{"formula": "a-Al2O3 (7.2 OH/nm²)", "case": "reaction Mo(cht)(CO)3 → Mo(cht)(CO)2* + CO (Mo(cht)(CO)3 = tricarbonyl(cycloheptatriene)molybdenum) at a full inhibitor layer of aniline (bound by aniline + OH* → C6H6N* + H2O; 4.5 per nm²), less one molecule per cell,, lateral cell area 1.11 nm², under 10 Pa of gas", "xc": "transition-state theory on ωB97M-V//r2SCAN+rVV10", "remark": "not checked against measurements; from a constrained structure, not a true saddle; one patch of a glass that a learned potential made; the final products' energy is unknown; the slab has a lower form; with estimated vibrations", "log10 of the net rate per site in s⁻¹ at 150 °C, for this reaction in the absence of competing ones": -47.9, "log10 of the net rate per site in s⁻¹ at 250 °C, for this reaction in the absence of competing ones": -39.2, "log10 of the net rate per site in s⁻¹ at 350 °C, for this reaction in the absence of competing ones": -33.2}
{"formula": "Al(N(CH3)2)2I* on γ-TiAl(110) with Al termination", "xc": "RPBE//rev-vdW-DF2", "remark": "the same calculation in rev-vdW-DF2 missed its lab check", "adsorption energy E_ads (negative = bound) [eV]": -1.40, "ΔEf (vs. Al(s), CH4(g), NH3(g), HI(g), H2(g)) [eV]": 1.90}
{"formula": "Si(100)-(2×1) slab with one OH at the same end of every dimer in a row and one H at the opposite end", "case": "C atom (bonded to H, 2 C and Mg; one of 10 alike) of intact adsorbed MgCp2, surface coverage 0.85 nm⁻²", "xc": "HSE06 ΔSCF on r2SCAN+rVV10 geometries", "remark": "not checked against measurements", "C 1s core-level shift (CLS) referenced to the C atom with H, 2 C and Mg neighbors in an isolated MgCp2 molecule [eV]": -1.75}
{"formula": "amorphous In-Zn oxide (In:Zn = 1:1)", "case": "O atom (bonded to 3 In and 1 Zn; 3.18 Å from the defect) at an O vacancy holding one H (charge +1; as H on metal; the missing O was bonded to 3 In and 1 Zn; nearest metals Zn at 1.9 Å, In at 2.2 Å, In at 2.6 Å, In at 2.7 Å and Zn at 2.7 Å)", "xc": "r2SCAN", "remark": "not checked against measurements; a learned potential made the glass; without the cell's charged background, about 0.2 eV higher per unit of positive charge; with the core hole its sign may differ", "initial-state O 1s binding energy relative to the average for oxygen in the defect-free film [eV]": 0.02, "O 1s binding energy shift without final-state effects, relative to the same atom in the absence of the defect [eV]": 0.13}
{"formula": "β-Si3N4(0001) with 6.0 NH2 and 6.0 NH per nm²", "case": "Hf atom (bonded to 4 I, and to N of the surface) of intact adsorbed HfI4, coverage 0.67 per nm²", "xc": "r2SCAN ΔSCF on r2SCAN+rVV10 geometries", "remark": "not checked against measurements; less sure, as electrons probably drifted into a level that the hole pulls down; less sure for a transition metal in a compound", "Hf 4f7/2 BE shift from Hf with 4 bonded I neighbors in HfI4 vapor [eV]": -2.17, "Hf 4f7/2 final-state shift (screening part only) vs. Hf bonded to 4 I in HfI4(g) [eV]": -0.89}
{"formula": "bare (110) face of molybdenum", "case": "H2 adsorbed on a full inhibitor layer of aniline (bound by aniline → C6H6N* + ½ H2; 2.6 per nm²), lateral cell area 1.54 nm², under 10 Pa of gas", "xc": "transition-state theory on r2SCAN+rVV10", "remark": "this method missed its lab check on layers' densities and losses", "log10(θ) at adsorption-desorption equilibrium for the intact molecule, 250 °C, reactions ignored": -7.3}
{"formula": "initially bare Cu(100), after adsorbing 7.9 O per nm²", "case": "removal of one surface atom as CuO(g), 1.01 nm² cell", "xc": "RPBE//r2SCAN+rVV10", "remark": "not checked against measurements; an upper bound", "removal energy at the easiest site found, with any ligands taken from the surface [eV]": 3.76}
{"formula": "solid Cu2(C10H21N2)2 (C10H21N2 has SMILES CCC(C)N=C(C)[N-]C(C)CC)", "case": "molecular crystal in C2/c with Z = 2 in the primitive cell, ordered approximant of a disordered structure", "xc": "rev-vdW-DF2", "remark": "the crystal's structure is less sure, from a coarse mesh", "mean Cu-N bond length [Å]": 1.883, "mean bridged Cu-Cu distance [Å]": 2.408, "minimum intermolecular C–H distance [Å]": 2.84, "shortest nonbonded H...H distance between molecules [Å]": 2.34, "shortest nonbonded C...C distance between molecules [Å]": 3.73, "minimum intermolecular Cu–C distance [Å]": 3.53}